Calculated properties

At the PBE level, Sr2ZrTiO6 (space group Amm2) (started as Cm) shows a volumetric mass density of 5.010 g/cm3, an average distance from each atom to its closest neighbor of 2.079 Å, a lattice parameter along the a axis of 8.017 Å, a b-axis lattice constant of 5.789 Å, a c lattice constant of 5.860 Å and a minimum Ti–neighbor distance d_min of 1.856 Å.